Simulation summary

| Formula | Case | Method | Remark | Result |
|---|---|---|---|---|
| freestanding Hf₀.₅Zr₀.₅O₂ membrane with (001) faces and 2 cation layers, derived from the tetragonal P42/nmc polymorph | indexed on a 3.6 × 3.6 × 5.2 Å cell, Hf and Zr in alternate planes, in-plane lattice relaxed, with areas as cut, bare, held to its symmetry | one-shot HSE06 on r²SCAN+rVV10 orbitals and geometries | not checked against measurements; keeps its phase only while its symmetry is held; the k-mesh can miss a band edge | ionisation energy (mean of both faces) 9.44 eV; electron affinity (mean of both faces) 2.85 eV; calculated band gap (counting any surface states) 6.58 eV |
| substrate-free HfO₂ film with a thickness of 5 cation layers, cut parallel to the (111) plane of the polar Pca21 crystal | polar axis along c, 3 NH₃ adsorbed on each surface per 45 Å² cell | r²SCAN+rVV10 | not checked against measurements; sensitive to the arrangement of H; the k-mesh can miss a band edge | ionisation energy (polarization's positive face) 2.80 eV; ionisation energy (polarization's negative face) 4.40 eV |
| free-standing (101) slab of nonpolar orthorhombic (Pbcn) ZrO₂ with 7 cation layers | Miller indices referred to a 5.0 × 5.6 × 5.2 Å cell, clean surface | one-shot HSE06 on r²SCAN+rVV10 orbitals and geometries | this method missed its lab check; the Pbcn crystal isn't quite a minimum; the k-mesh can miss a band edge | ionisation energy (from the bulk band edge, face with the higher vacuum level) 7.53 eV; ionisation energy (from the bulk band edge, face with the lower vacuum level) 6.93 eV |
| freestanding (2̄01)-oriented film of θ-phase Al₂O₃ (C2/m, 10 cation layers thick) | Miller indices referred to a 11.8 × 2.9 × 5.6 Å cell, clean surface | one-shot HSE06 on r²SCAN+rVV10 orbitals and geometries | this method missed its lab check; the k-mesh can miss a band edge | ionisation energy (from the bulk band edge, mean of both faces) 9.20 eV |